DFT results

PrMo₂Si₂C in #123 | r2SCAN+rVV10 | width of the hyperbolic range of photon energy 0.00 eV | chroma C* 6 | lightness L* 76 | redness a* 3 | yellowness b* 5 | least plasma energy over polarisations 3.72 eV
Pd3Se2 in R32 | r2SCAN+rVV10 | width of the hyperbolic range of photon energy 0.00 eV | chroma C* 8 | lightness L* 82 | redness a* -3 | yellowness b* 7 | least plasma energy over polarisations 3.46 eV